According to LDA, substitutional Au on the Ti site in γ-CuTi-type TiAg (substituted fraction x = 1/16) has an electronic DOS in a window of about ±0.4 eV centered on the Fermi energy of 0.702 states/eV per atom.

According to optB88-vdW, Sc2Ag3 in I4/mmm, tetragonal has an electronic DOS in a window of about ±0.4 eV centered on the Fermi energy of 0.742 states/eV per atom.

According to HSE, Ge substituting for In (site 4 of 6) in Au5Ag2In6Sb2 in P1 (1 in 12) has an electronic DOS in a window of about ±0.4 eV centered on the Fermi energy of 0.281 states/eV per atom.

At the HSE level, a neutral W vacancy in TaWSe3Te in Imm2, orthorhombic (simulation box of 24 atoms) shows an electronic DOS in a window of about ±0.4 eV centered on the Fermi energy of 0.337 states/eV per atom.

According to GGA-PBEsol, Ca2YAu3 in C2/m, monoclinic has an electronic DOS in a window of about ±0.4 eV centered on the Fermi energy of 0.589 states/eV per atom.

At the HSE level, Al5GaP2As4 in C2 shows an electronic DOS in a window of about ±0.4 eV centered on the Fermi energy of 0.309 states/eV per atom and an enthalpy of mixing ΔH_mix from the Immm end members Al3PAs2 and Ga3PAs2 of 6.864 meV per atom.

At the MVS level, a neutral Mg vacancy (site 1 of 3) in Mg5Ag6Al in C2/m, monoclinic (simulation box of 24 atoms) shows an electronic DOS in a window of about ±0.4 eV centered on the Fermi energy of 0.261 states/eV per atom.

At the r²SCAN level, substitutional In on the Ge site in VCo6Ge in P4/mmm, tetragonal (substituted fraction x = 1/4) (remark: doubtful) shows an electronic DOS in a window of about ±0.4 eV centered on the Fermi energy of 0.799 states/eV per atom, a spin polarization ratio near the Fermi energy of -51.62 %, a net spin magnetization integrated over the cell of 32.65 μ_B and a maximum local spin moment of 1.750 μ_B.